We ran DFT-HSE06 on AuCrO2 in #166 and found that its spin-alignment-induced bandgap narrowing in HSE06 is 0.42 eV and its FM-state bandgap (HSE06) is 1.83 eV.

When La2FeAlO6 in #148 is calculated with DFT-HSE06, the spin-alignment-induced bandgap narrowing in HSE06 is 0.02 eV and the FM-state bandgap (HSE06) is 3.70 eV.

When spinel HgCr2O4 is calculated with DFT-HSE06, the spin-alignment-induced bandgap narrowing in HSE06 is 0.30 eV and the FM-state bandgap (HSE06) is 2.42 eV.

We ran DFT-HSE06 on Cs2MgMnF6 in R-3m and found that its spin-alignment-induced bandgap narrowing in HSE06 is 0.21 eV and its FM-state bandgap (HSE06) is 6.00 eV.

When Cs2TlFeF6 in #225 is calculated with DFT-HSE06, the spin-alignment-induced bandgap narrowing in HSE06 is 0.29 eV and the FM-state bandgap (HSE06) is 3.64 eV.

When Ra2MnO4 in #44 is calculated with DFT-HSE06, the spin-alignment-induced bandgap narrowing in HSE06 is 1.09 eV and the FM-state bandgap (HSE06) is 1.01 eV.

We ran DFT-HSE06 on FeScAs2O8 in #10 and found that its spin-alignment-induced bandgap narrowing in HSE06 is 0.75 eV and its FM-state bandgap (HSE06) is 2.02 eV.

When rutile-type MnF2 is calculated with DFT-HSE06, the spin-alignment-induced bandgap narrowing in HSE06 is 1.13 eV and the FM-state bandgap (HSE06) is 3.68 eV.

We ran DFT-HSE06 on Cs3MnBr5 in #140 and found that its spin-alignment-induced bandgap narrowing in HSE06 is 0.14 eV and its FM-state bandgap (HSE06) is 4.94 eV.

When MnScO4 in #141 is calculated with DFT-HSE06, the spin-alignment-induced bandgap narrowing in HSE06 is 0.70 eV and the FM-state bandgap (HSE06) is 2.11 eV.

We ran DFT-HSE06 on KMnF5 in #83 and found that its spin-alignment-induced bandgap narrowing in HSE06 is 0.93 eV and its FM-state bandgap (HSE06) is 2.94 eV.

We ran DFT-HSE06 on InCrO3 in #161 and found that its spin-alignment-induced bandgap narrowing in HSE06 is 0.14 eV and its FM-state bandgap (HSE06) is 3.46 eV.

We ran DFT-HSE06 on NaFeF3 in #63 and found that its spin-alignment-induced bandgap narrowing in HSE06 is 0.25 eV and its FM-state bandgap (HSE06) is 3.52 eV.

When Rb2VBr4 in #139 is calculated with DFT-HSE06, the spin-alignment-induced bandgap narrowing in HSE06 is 0.58 eV and the FM-state bandgap (HSE06) is 3.20 eV.

When MnBr2 in #164 is calculated with DFT-HSE06, the spin-alignment-induced bandgap narrowing in HSE06 is 0.62 eV and the FM-state bandgap (HSE06) is 3.95 eV.

When cryolite-type Na3MnF6 is calculated with DFT-HSE06, the spin-alignment-induced bandgap narrowing in HSE06 is 0.06 eV and the FM-state bandgap (HSE06) is 3.60 eV.

We ran DFT-HSE06 on Cr5SBr8 in C2/m and found that its spin-alignment-induced bandgap narrowing in HSE06 is 0.89 eV and its FM-state bandgap (HSE06) is 2.02 eV.

We ran DFT-HSE06 on K2MgCrF6 in #65 and found that its spin-alignment-induced bandgap narrowing in HSE06 is 0.66 eV and its FM-state bandgap (HSE06) is 3.50 eV.

When FeGe2SbO8 in Pm is calculated with DFT-HSE06, the spin-alignment-induced bandgap narrowing in HSE06 is 0.73 eV and the FM-state bandgap (HSE06) is 2.16 eV.

When spinel ZnFe2O4 in Fd-3m is calculated with DFT-HSE06, the spin-alignment-induced bandgap narrowing in HSE06 is 0.41 eV and the FM-state bandgap (HSE06) is 2.43 eV.

We ran DFT-HSE06 on FeZrF6 in #2 and found that its spin-alignment-induced bandgap narrowing in HSE06 is 0.20 eV and its FM-state bandgap (HSE06) is 3.73 eV.

When Ca5Mn2O7 in #2 is calculated with DFT-HSE06, the spin-alignment-induced bandgap narrowing in HSE06 is 0.80 eV and the FM-state bandgap (HSE06) is 3.61 eV.

We ran DFT-HSE06 on MnPF6 in R-3 and found that its spin-alignment-induced bandgap narrowing in HSE06 is 0.72 eV and its FM-state bandgap (HSE06) is 1.46 eV.

We ran DFT-HSE06 on Ca4Mn3O7 in R-3m and found that its spin-alignment-induced bandgap narrowing in HSE06 is 0.66 eV and its FM-state bandgap (HSE06) is 3.40 eV.

When Rb2MnCl4 in #139 is calculated with DFT-HSE06, the spin-alignment-induced bandgap narrowing in HSE06 is 1.13 eV and the FM-state bandgap (HSE06) is 4.19 eV.

When CrOF in #31 is calculated with DFT-HSE06, the spin-alignment-induced bandgap narrowing in HSE06 is 0.88 eV and the FM-state bandgap (HSE06) is 3.02 eV.

We ran DFT-HSE06 on FeF3 in P63/mcm and found that its spin-alignment-induced bandgap narrowing in HSE06 is 0.03 eV and its FM-state bandgap (HSE06) is 4.54 eV.

When Rb3FeF6 in Fm-3m is calculated with DFT-HSE06, the spin-alignment-induced bandgap narrowing in HSE06 is 0.01 eV and the FM-state bandgap (HSE06) is 5.23 eV.

When K2LiCrF6 in P4/mmm is calculated with DFT-HSE06, the spin-alignment-induced bandgap narrowing in HSE06 is 0.70 eV and the FM-state bandgap (HSE06) is 4.38 eV.

We ran DFT-HSE06 on FeAlTa2O8 in #10 and found that its spin-alignment-induced bandgap narrowing in HSE06 is 0.03 eV and its FM-state bandgap (HSE06) is 3.16 eV.

We ran DFT-HSE06 on ilmenite-type NaMnCl3 and found that its spin-alignment-induced bandgap narrowing in HSE06 is 0.10 eV and its FM-state bandgap (HSE06) is 5.27 eV.

We ran DFT-HSE06 on BiFeF6 in #148 and found that its spin-alignment-induced bandgap narrowing in HSE06 is 0.36 eV and its FM-state bandgap (HSE06) is 3.83 eV.